Simulation summary

[one-shot HSE06 on r2SCAN+rVV10 orbitals and geometries] isolated slab with 6 metal-atom layers built from bulk P21/c ZrO2 in the (-111) orientation, 1 substitutional Ba (Zr site, central layers) and 1 V_O per 44 Å² supercell, clean slab (remark: not checked against measurements): solution energy (taking up rock-salt BaO and giving off monoclinic ZrO2) = 1.814 eV per Ba
[PBEsol on r2SCAN+rVV10 geometries] a free-standing (001) film of 6 cation layers cut from polar orthorhombic (Pca21) Hf0.5Zr0.5O2, polar axis c, Hf and Zr in alternate planes, 1×2 cell, with 2 × (OH⁻ added on the positive face and H⁺ added on the negative face), doped with 1 Ba for Hf and 1 O vacancy per 53 Å² cell, dopants in the middle layers (remark: not checked against measurements; includes a rearrangement of a face): solution energy (taking up rock-salt BaO and giving off monoclinic HfO2) = 0.237 eV per Ba